fluorinated ($\bar{1}$11) surface of monoclinic HfO$_{2}$ with 18.3 F atoms per nm², reaction Hf(CH3COO)2* + F* + CH3COOH(g) → Hf(CH3COO)3* + HF(g) at a top Hf atom (originally bonded to already come out onto the surface, 6.3 Å from its site, and has 6 F), after surface restructuring, in a cell of 1.31 nm²
functional: RPBE//r2SCAN+rVV10
remark: not checked against measurements; crowded by its periodic images; includes a rearrangement of the surface; the surface has many rebuilt forms, and lower ones may exist; the surface is metastable, as it has a lower form
reaction energy of the ligand uptake step: 0.53 eV

amorphous Al2O3 with 7.2 F per nm², reaction Al* + F* + SiBr4(g) → AlBr* + SiFBr3(g) at a top Al atom (originally bonded to 2 O and 2 F), 1.11 nm² cell
functional: HSE06-D3(BJ)//r2SCAN+rVV10
remark: not checked against measurements; one patch of a glass that a learned potential made; the surface is metastable, as it has a lower form
reaction energy of the ligand uptake step: -0.31 eV

fluorinated monoclinic ZrO2(-111), with 18.0 F per nm², reaction Zr(acac)3* + F* + Sn(acac)2(g) → Zr(acac)4* + SnF(acac)(g) at a top Zr atom (originally bonded to already come out onto the surface, 6.4 Å from its site, and has 6 F), in a rebuilt form of the surface, 1.33 nm² cell
functional: ωB97M-V//r2SCAN+rVV10
remark: not checked against measurements; a state may be metastable; crowded by its periodic images; includes a rearrangement of the surface; the surface has many rebuilt forms, and lower ones may exist; the surface is metastable, as it has a lower form
reaction energy of the ligand uptake step: 0.46 eV

amorphous form of HfF$_{4}$, reaction Hf* + F* + H2(g) → HfH* + HF(g) at a top Hf atom (originally bonded to 6 F), 1.39 nm² slab cell
functional: RPBE//r2SCAN+rVV10
remark: not checked against measurements; one site of one small amorphous model
reaction energy of the ligand uptake step: 2.13 eV

five-coordinate site of α-AlF$_{3}$(01$\bar{1}$2), reaction AlI2* + F* + SiI4(g) → AlI3* + SiFI3(g) at a top Al atom (originally bonded to 5 F), 1.92 nm² slab cell
functional: r2SCAN+rVV10
remark: not checked against measurements; a state may be metastable
reaction energy of the ligand uptake step: 1.19 eV

beta-ZrF$_{4}$ (100), reaction ZrH2* + F* + H2(g) → ZrH3* + HF(g) at a top Zr atom (originally bonded to 6 F), 1.54 nm² slab cell
functional: ωB97M-V//r2SCAN+rVV10
remark: not checked against measurements
reaction energy of the ligand uptake step: 2.29 eV

MgF2(110), reaction Mg* + F* + SiBr4(g) → MgBr* + SiFBr3(g) at a top Mg atom (originally bonded to 5 F), 1.58 nm² cell
functional: RPBE//r2SCAN+rVV10
remark: not checked against measurements; a state may be metastable
reaction energy of the ligand uptake step: 0.81 eV

bare bixbyite In2O3(111), reaction In(dmae)2* + Hdmae(g) → In(dmae)3* + H* (on O) (dmae = 2-dimethylaminoethoxide) at a top In atom (originally bonded to 5 O), 1.78 nm² cell
functional: HSE06-D3(BJ)//r2SCAN+rVV10
remark: not checked against measurements; a state may be metastable; crowded by its periodic images; the last uptake includes an O atom's return to its site
reaction energy of the ligand uptake step: -0.96 eV

beta-ZrF$_{4}$ (100), reaction Zr(THF)* + THF(g) → Zr(THF)2* at a top Zr atom (originally bonded to 6 F), 1.54 nm² slab cell
functional: r2SCAN+rVV10
remark: not checked against measurements
reaction energy of the ligand uptake step: -1.04 eV

F-terminated β-Ga$_{2}$O$_{3}$(010) (11.6 F/nm²), reaction Ga* + F* + HNMe2(g) → Ga(NMe2)* + HF(g) at a top Ga atom (originally bonded to 3 F and 2 O), 1.37 nm² slab cell
functional: HSE06-D3(BJ)//r2SCAN+rVV10
remark: not checked against measurements; the surface is metastable, as it has a lower form
reaction energy of the ligand uptake step: -0.57 eV

NiCl$_{2}$(10$\bar{1}$4) surface, reaction Ni* + Cl* + CH3SH(g) → Ni(SCH3)* + HCl(g) at a top Ni atom (originally bonded to 5 Cl), 1.44 nm² slab cell
functional: HSE06-D3(BJ)//r2SCAN+rVV10
remark: not checked against measurements
reaction energy of the ligand uptake step: 0.00 eV